Formula, Space group, Case, Functional, Remark, Result
wurtzite ZnO, "P63mc, no. 186", "interstitial Ni atom, charge state +2, 2 unpaired electrons, free-carrier scattering neglected, directionally averaged", HSE06 (partly with r²SCAN force constants) + T-matrix and Boltzmann transport, the same calculation in r2SCAN missed its lab check on dopants that give free carriers; the defect's scattering is probably a little low; leaves out scattering by the defect's spin or reorientation, lattice thermal conductivity at 300 K (1e17 defects/cm³) 54.1 W/(m K); lattice thermal conductivity at 300 K (1e18 defects/cm³) 53.6 W/(m K); lattice thermal conductivity at 300 K (1e19 defects/cm³) 49.7 W/(m K); lattice thermal conductivity at 300 K (1e20 defects/cm³) 33.6 W/(m K); lattice thermal conductivity at 300 K (1e21 defects/cm³) 14.4 W/(m K)
β-SiC, -, "Cu-for-Si substitution, 1 × 10^20 defects per cm^3, each with charge -1 and 2 unpaired electrons, no phonon scattering by free carriers", HSE06 (partly with r²SCAN force constants) + T-matrix and Boltzmann transport, "the same calculation in r2SCAN missed its lab check on dopants that give free carriers; leaves out scattering by the defect's spin or reorientation; may not be converged in the phonon mesh; rough, as its electronic state depends on the k-points", lattice thermal conductivity at 300 K (with only the defect's mass change) 305 W/(m K)
diamond-cubic Ge, "Fd-3m, no. 227", "Te on a lattice site, electrically neutral, 1x10^20 defects/cc", r²SCAN + T-matrix and Boltzmann transport, this method missed its lab check; sensitive to a small gap between the defect's levels, lattice thermal conductivity at 300 K (free paths limited by boundaries to 20 nm) 6.80 W/(m K); lattice thermal conductivity at 300 K (free paths limited by boundaries to 100 nm) 12.7 W/(m K); lattice thermal conductivity at 300 K (free paths limited by boundaries to 1000 nm) 20.9 W/(m K)
c-BN, -, "interstitial Al atom, q = +1, without phonon-carrier scattering", HSE06 (partly with r²SCAN force constants) + T-matrix and Boltzmann transport, "the same calculation in r2SCAN missed its lab check on dopants that give free carriers; the defect's scattering is probably a little low; rough, as it's largely extrapolated to long waves; from a small supercell, whose images affect the defect strongly", lattice thermal conductivity at 300 K (1e21 defects/cm³) 67.5 W/(m K)
zinc-blende GeSi, "F-43m, no. 216", "interstitial N atom, ordered model, q = +1, without phonon-carrier scattering", r²SCAN + T-matrix and Boltzmann transport, "this method missed its lab check on dopants that give free carriers; rough, as its electronic state depends on the k-points; the real, disordered material conducts heat much less well", lattice thermal conductivity at 300 K (1e17 defects/cm³) 126 W/(m K); lattice thermal conductivity at 300 K (1e18 defects/cm³) 116 W/(m K); lattice thermal conductivity at 300 K (1e19 defects/cm³) 87.7 W/(m K); lattice thermal conductivity at 300 K (1e20 defects/cm³) 40.5 W/(m K); lattice thermal conductivity at 300 K (1e21 defects/cm³) 14.2 W/(m K)
ZnInGaO4, "R3m, no. 160", "interstitial Al atom, ordered host, 1×10²⁰ defects per cm³ in charge state +3, excluding free-carrier scattering", r²SCAN + T-matrix and Boltzmann transport, "this method missed its lab check on dopants that give free carriers; the defect's scattering is probably a little low; the real, disordered material conducts heat much less well", lattice thermal conductivity at 300 K (perpendicular to c) 16.4 W/(m K); lattice thermal conductivity at 300 K (along c) 11.9 W/(m K)
C, Fd-3m, "Se on C's site, charge +1, 1 unpaired electron, no free-carrier scattering", PBEsol (partly with r²SCAN force constants) + T-matrix and Boltzmann transport, "the same calculation in r2SCAN missed its lab check on dopants that give free carriers; leaves out scattering by the defect's spin or reorientation; rough, as it's largely extrapolated to long waves; from a small supercell, whose images affect the defect strongly", lattice thermal conductivity at 300 K (1e21 defects/cm³) 76.9 W/(m K)
c-In2O3, -, "Pb-for-In substitution, C2 site of the In sublattice, net charge +1, 1x10^20 defects per cm^3, ignoring scattering by free electrons and holes", r²SCAN + T-matrix and Boltzmann transport, this method missed its lab check on dopants that give free carriers, lattice thermal conductivity at 300 K (with only the defect's mass change) 12.3 W/(m K)